compound; symmetry; case; functional; result
orthorhombic Au6 Hg2 Pt3 Zn1; Cmm2, No. 35; under biaxial strain of +2% in the (100) plane; r2SCAN+SOC; density of states within about 0.4 eV of the Fermi level 0.327 states/eV per atom
hexagonal Al2 Au1 Cu1 O4; P-6m2, No. 187; -; PBEsol; long-wavelength refractive index (mean over directions) 2.701
tetragonal ordered InAs0.75Sb0.25; P-4m2, No. 115; -; HSE06; calculated band gap 0.2 eV
trigonal Al5 As5 Ga1 P1; P3m1, No. 156; under biaxial strain of -1.2% in the (0001) plane; SCAN; volume 22 Å³ per atom